DFT results

1. Zr₃Ir₂RhGa₃(10-10) slab (space group P-62m), 18.6 Å slab: HISS (remark: doubtful: it includes the strain energy of another functional's geometry) surface energy per unit area 2.4 J/m^2
2. ordered LaGa₀.₅Al₂.₅(010) slab (space group Amm2), 13.2 Å slab: r2SCAN meta-GGA surface energy per unit area 1.2 J/m^2
3. Sr₈Ca(101) slab (space group I4/mmm), 10.6 Å slab: r2SCAN+rVV10 surface energy per unit area 0.5 J/m^2
4. Sc₅Zn₄Al(110) slab (space group P4/mmm), 9.3 Å slab: HSE06 hybrid DFT (remark: doubtful: it includes the strain energy of another functional's geometry) surface energy per unit area 1.5 J/m^2
5. In4GaTe3Se2 (space group R-3m), (11-20) surface, 8.4 Å film: r2SCAN+SOC (remark: doubtful: it includes the strain energy of another functional's geometry) surface energy per unit area 0.2 J/m^2
6. CaAg2Zn2 (space group I4/mmm), (100) surface, 8.3 Å film: PET-MAD-S 1.6 (machine-learned potential) surface energy per unit area 0.9 J/m^2
7. Pb5S2SeTe2 (space group C2/m), (010) surface, 8.7 Å film: HSE06 hybrid DFT surface energy per unit area 0.2 J/m^2
8. L12 VRh₃(311) slab, 5.7 Å slab: HSE06 hybrid DFT (remark: doubtful: it includes the strain energy of another functional's geometry) surface energy per unit area 2.8 J/m^2
9. NiCu₈Ga₆(10-11) slab (space group R-3), 11.0 Å slab: DFT-LDA (remark: doubtful: it includes the strain energy of another functional's geometry) surface energy per unit area 1.4 J/m^2
10. SrRhZnIn(11-20) slab (space group R3m), 8.8 Å slab: HSEsol (remark: doubtful: it includes the strain energy of another functional's geometry) surface energy per unit area 0.9 J/m^2
11. B₃PAsSb(010) slab (space group Cm), 6.8 Å slab: DFT (PBEsol) surface energy per unit area 1.5 J/m^2
12. Mg2Si (space group Pnma), (001) surface, 16.0 Å film: HISS (remark: doubtful: it includes the strain energy of another functional's geometry) surface energy per unit area 0.8 J/m^2